Computed values

ordered Hf0.5Zr0.5Si2C3 [#8]; DFT (LDA); electron band mass 0.32 m0
ordered AlP0.4Sb0.6 [#160]; DFT-HSE06; electron band mass 0.18 m0
ordered In0.25Al0.75As0.5Sb0.5 [#6]; DFT-HSE06; electron band mass 0.17 m0
ordered Ba0.8Ca0.2Te [#139]; vdW-DF2 (remark: doubtful); electron band mass 0.43 m0
Au2Al2SSe3 [C2]; DFT (LDA); electron band mass 0.31 m0
Cs5CuAs2 [R-3m]; EV93; electron band mass 0.46 m0
Na3Fr2Br5 [#12]; DFT-PBEsol; electron band mass 0.31 m0
ZnPtO3 [R3c]; DFT-r2SCAN; electron band mass 1.04 m0
In2SeBr2Cl2 [#69]; DFT-PBEsol; electron band mass 0.64 m0
Rb2TiCl2I4 [C2/m]; DFT-HSE06 (remark: doubtful); electron band mass 2.02 m0
barium zirconium sulfide [#12]; DFT-HSE06; electron band mass 0.35 m0
half-Heusler IrTiAs [#216]; TASK; electron band mass 0.64 m0
Li2AuPSe4 [#121]; mTASK (remark: doubtful); electron band mass 0.29 m0
SnLi2MgTe4 [#82]; DFT-PBEsol (remark: doubtful); electron band mass 0.56 m0
RbSiH3 [P21/m]; r2SCAN+SOC; electron band mass 0.70 m0
Sn2HfS6 [#148]; r2SCAN+rVV10; electron band mass 0.49 m0
TiPbF6 [#225]; HSEsol; electron band mass 3.24 m0
Ti2Ge3C5 [#156]; GLLB-SC (remark: doubtful); electron band mass 1.13 m0
ordered Rb2Se0.5Te0.5 [#166]; HLE16; electron band mass 0.43 m0
TiSrBaSe4 [#11]; SCAN+rVV10; electron band mass 1.31 m0
In2Ga2BN5 [#44]; DFT-r2SCAN; electron band mass 0.14 m0
CdSiF6 [#148]; DFT-PBEsol; electron band mass 0.59 m0
AgLiBa2P2 [#12]; TASK (remark: doubtful); electron band mass 0.43 m0
ordered Rb1.5K0.5S [#115]; SCAN+rVV10; electron band mass 0.36 m0
ordered CsBeBr1.5Cl1.5 [#1]; r2SCAN+D4; electron band mass 0.39 m0
VLiSe3 [#8]; r2SCAN+D3(BJ)-ATM; electron band mass 1.49 m0
scandium oxysulfide [#164]; mBJ; electron band mass 0.89 m0
Zn2Pb2MgSe5 [#119]; optB88-vdW; electron band mass 1.38 m0
distrontium germanide [#225]; GLLB-SC; electron band mass 0.56 m0
HfAu3NaTe4 [#215]; SCAN; electron band mass 0.10 m0
HgSnCs2Cl6 [#148]; DFT-PBEsol (remark: doubtful); electron band mass 0.23 m0
NaLi2Sb [Amm2]; DFT-HSE06; electron band mass 0.22 m0